Simulation summary

Sc2HfP3 (space group C2/m), (131) surface, ending in Sc2HfP3 over Sc2HfP3 by r2SCAN meta-GGA → surface energy 0.84 J/m²
tysonite lanthanum fluoride (space group No. 165), F_i diffusion, ion charge: -1, path: the easiest by HSE06 on a learned potential's paths → migration barrier 0.07 eV
La4SnBi2 (space group No. 122), (0 0 1) slab, outermost layer half a layer of La, subsurface 2 Bi by r²SCAN+rVV10 → work function 3.24 eV
KBH4 (space group P42/nmc), (100) surface, ending in H over KBH2, from the bulk band edges by r2SCAN meta-GGA → ionization potential 7.14 eV
ZnIn2SnSb4 (space group No. 121), (0 0 1) slab, outermost layer half a layer of Sb, subsurface 2 In, from the bulk band edges by HSE06 hybrid DFT → ionization potential 4.72 eV
La2O2(O2) (space group No. 12), oxygen-site carbon, 4i Wyckoff site with reduced coordinates (0.43, 0, 0.57) by r²SCAN with HSE06 band edges → transition level above valence band (-1/-2) 4.20 eV, transition level below conduction band (-1/-2) 1.08 eV
CeP2O6F2 (space group No. 164) by r²SCAN+rVV10 → energy above hull 0.0 meV/atom, cohesive energy 5.68 eV/atom, density 3.69 g/cm³
PbUO4 (lead uranate) (space group No. 57), vacancy on the uranium sublattice, in the growth environment that most promotes this defect by r²SCAN with HSE06 band edges → formation energy with Fermi level at valence band top (charge +2) 5.68 eV, formation energy with Fermi level at valence band top (charge -1) 7.20 eV, formation energy with Fermi level at valence band top (charge -2) 8.28 eV, formation energy with Fermi level at valence band top (charge -3) 9.64 eV, formation energy with Fermi level at valence band top (charge -4) 10.44 eV, formation energy with Fermi level at valence band top (charge -6) 13.85 eV
Cu0.625Ag0.375AlTe2 (space group No. 122), random solid solution by r²SCAN+rVV10 → formation energy -0.39 eV per atom
PtS2 (platinum disulfide) (space group No. 166), interstitial platinum by r²SCAN+rVV10 with HSE06 band edges → zero phonon line (hole capture at charge 0) 1.16 eV, relaxation energy (hole capture at charge 0) 0.07 eV, emission peak if radiative (hole capture at charge 0) 1.09 eV, emission width at 300 K (hole capture at charge 0) 0.14 eV
MgNi4O8 (space group No. 166), (10-11) slab, outermost layer O, subsurface O and MgNi2, from the bulk band edges by r²SCAN+U → electron affinity 6.00 eV
BaGaF5 (space group No. 19), hydrogen at an interstitial site, in the growth environment that most promotes this defect by r²SCAN with HSE06 band edges → formation energy with Fermi level at valence band top (charge +1) -3.70 eV, formation energy with Fermi level at valence band top (charge -1) 8.51 eV
Cd2ZnTe2Se (space group No. 36), tellurium-site fluorine, in the growth environment that most promotes this defect by r²SCAN+rVV10 with HSE06 band edges → formation energy with Fermi level in mid gap 1.25 eV
monoclinic hafnium oxide, Cu_i diffusion, 1+ charge state by r2SCAN meta-GGA (remark: this method missed its lab check) → migration barrier (within the (1 0 0) plane) 1.86 eV
BaPdTeO6 (space group No. 149), vacancy on the palladium sublattice by HSE06 hybrid DFT → transition level above valence band (+1/0) 0.35 eV, transition level below conduction band (+1/0) 2.96 eV, transition level above valence band (0/-2) 2.22 eV, transition level below conduction band (0/-2) 1.10 eV, transition level above valence band (-2/-4) 2.84 eV, transition level below conduction band (-2/-4) 0.48 eV
alpha-aluminum fluoride (space group No. 167), small hole polaron by r2SCAN meta-GGA → trapping energy 1.62 eV, level above valence band 4.06 eV, distortion energy 2.44 eV, hopping barrier 0.11 eV
Mg3BN3 (space group P4/mmm), (211) surface, ending in half a plane of Mg over Mg and N, from the bulk band edges by r2SCAN meta-GGA → ionization potential 3.33 eV
2H-WS2 (space group P63/mmc), C on S's site next to O on S's site by HSE06 hybrid DFT (remark: C_S–O_S(-1) has its parts in two layers) → binding energy (positive if they attract) (C_S(-1) + O_S(0) → C_S–O_S(-1)) -0.03 eV
MgHgSe2 (space group No. 156), (10-10) slab, outermost layer HgSe, subsurface MgSe, from the bulk band edges by HSE06 hybrid DFT → ionization potential 6.24 eV
CdZnSi2As4 (space group No. 82), (1 1 0) slab, outermost layer CdSiAs2, subsurface As, from the bulk band edges by r2SCAN meta-GGA → electron affinity 3.86 eV
Pu2TeI2 (space group No. 166) by r²SCAN+rVV10 → nearest neighbours (Pu–Te) 3.14 Å, nearest neighbours (Pu–I) 3.19 Å
Al5C3N (space group No. 186), neutral vacancy on the aluminum sublattice, Wyckoff position 2b at (1/3, 2/3, 0.3), in the Al-rich limit by r2SCAN meta-GGA → unrelaxed formation energy 6.35 eV
Cr2XeF10 (space group No. 2), (0 0 1) slab, outermost layer F, subsurface CrF, F, F, Xe and F, from the bulk band edges by r²SCAN+U+rVV10 → electron affinity 7.32 eV
Mn0.25Ti0.75B (space group No. 62), random solid solution by r2SCAN meta-GGA → mixing energy 25.1 meV/atom, interaction parameter 0.268 eV per shared site, net spin moment 0.20 μB/atom, density 4.99 g/cm³, volume above Vegard's law 0.5 %